Calculated properties

orthorhombic CuFeO(PO4) (Pnma), neutral copper vacancy, Cu-rich conditions
functional: r2SCAN+U
total magnetic moment change ΔM: 1 μ_B

tetragonal Au2PdIn (100) (P4/mmm), terminated by half a plane of AuIn, with AuPd beneath
functional: r²SCAN
Δz of surface Au (positive away from the slab center): -0.28 angstrom
Δz of surface In (positive away from the slab center): -0.18 angstrom

tetragonal CaLaCo4B4 (P4/mmm), dilute Cu solute
functional: r²SCAN
remark: it replaces Co
solution enthalpy at the solid solubility limit: 1.14 eV
ΔV: -0.6 Å³ per solute atom

Y6Ag5Au (Cmmm), (001) surface, ending in 3 Ag over 3 Y
functional: r²SCAN
E_vac − EF: 3.98 eV